Simulation summary

| compound | symmetry | system | theory | result |
|---|---|---|---|---|
| CoCrS₂Br₂ | - | two-dimensional structure, biaxial strain ε∥ = +0.5% | PBE | mean distance to the nearest neighbour 2.364 Å; height between the outermost atoms 5.541 Å; shortest distance from S to its first shell of neighbours 2.265 Å; longest distance from S to its first shell of neighbours 2.384 Å |
| Ti2GeSi3 | P2/c | +3% biaxial strain in the (001) plane, other dimensions held | r²SCAN | mean distance to the nearest neighbour 2.579 Å; shortest distance from Ti to its first shell of neighbours 2.583 Å; longest distance from Ti to its first shell of neighbours 3.300 Å |
| Mn₂ZnTe₃ | P3̄m1 | uniaxially strained by -1.5% along [0001], zero transverse strain | PBEsol | mean distance to the nearest neighbour 2.770 Å; shortest distance from Mn to its first shell of neighbours 2.756 Å; longest distance from Mn to its first shell of neighbours 2.757 Å |
| Zr2N2S | P63/mmc | +3% uniaxial strain along [1-100], other dimensions held | LDA | mean distance to the nearest neighbour 2.262 Å; shortest distance from Zr to its first shell of neighbours 2.130 Å; longest distance from Zr to its first shell of neighbours 2.149 Å |
| Tl2BiSbSe4 | C2/m | +2% biaxial strain in the (010) plane, other dimensions held | PBEsol | mean distance to the nearest neighbour 2.996 Å; shortest distance from Se to its first shell of neighbours 2.905 Å; longest distance from Se to its first shell of neighbours 3.280 Å |
| Pb₄Sb₂S₅Te₂ | R3̄m | uniaxially strained by -2.4% along [11̄00], zero transverse strain | r²SCAN+rVV10 | mean distance to the nearest neighbour 2.921 Å; shortest distance from Sb to its first shell of neighbours 2.891 Å; longest distance from Sb to its first shell of neighbours 2.961 Å |
| P2SeS2 | - | sheet, on the lattice of As2SeS2 | PBE | mean distance to the nearest neighbour 2.197 Å; height between the outermost atoms 2.807 Å; mean distance from the P site to its 3 nearest neighbours 2.223 Å |
| Sn₂InN | P6₃/mmc | lattice fixed to that of Ti₂InN | PBEsol | mean distance to the nearest neighbour 2.354 Å; mean distance from the Sn site to its 3 nearest neighbours 2.216 Å |
| Rb₂K₃Cl₅ | C2/m | under biaxial strain of +2% in the (001) plane, other dimensions fixed | PBEsol | mean distance to the nearest neighbour 3.262 Å; shortest distance from Rb to its first shell of neighbours 3.279 Å; longest distance from Rb to its first shell of neighbours 3.404 Å |
| monoclinic InGaO₃ | C2/m | under biaxial strain of +4.5% in the (010) plane, other dimensions fixed | PBEsol | mean distance to the nearest neighbour 1.947 Å; shortest distance from Ga to its first shell of neighbours 1.878 Å; longest distance from Ga to its first shell of neighbours 1.945 Å |
| TiTaMo₂ | Imm2 | under biaxial strain of +3% in the (100) plane, other dimensions fixed | PBEsol | mean distance to the nearest neighbour 2.738 Å; shortest distance from Mo to its first shell of neighbours 2.693 Å; longest distance from Mo to its first shell of neighbours 2.833 Å |
| umangite (Cu₃Se₂) | - | +2.25% shear deformation between [001] and [110] | PBEsol | mean distance to the nearest neighbour 2.411 Å; shortest distance from Se to its first shell of neighbours 2.387 Å; longest distance from Se to its first shell of neighbours 2.511 Å |
| HfZrSnS₆ | - | two-dimensional structure, biaxial strain ε∥ = -1.2% | PBE | mean distance to the nearest neighbour 2.558 Å; height between the outermost atoms 2.965 Å; shortest distance from Hf to its first shell of neighbours 2.551 Å; longest distance from Hf to its first shell of neighbours 2.551 Å |
| NbSnPtS₆ | Cm | under biaxial strain of -2.4% in the (010) plane, other dimensions fixed | PBE+D3(BJ) | mean distance to the nearest neighbour 2.426 Å; shortest distance from Nb to its first shell of neighbours 2.339 Å; longest distance from Nb to its first shell of neighbours 2.598 Å |
| Co₃PtGeSi₃ | Pm | lattice fixed to that of Co₃NiGeSi₃ | PBEsol | mean distance to the nearest neighbour 2.251 Å; mean distance from the Pt site to its 10 nearest neighbours 2.538 Å |
| TiNbN₂ | P4/mmm | lattice fixed to that of ZrNbN₂ | PBEsol | mean distance to the nearest neighbour 2.231 Å; mean distance from the Ti site to its 6 nearest neighbours 2.233 Å |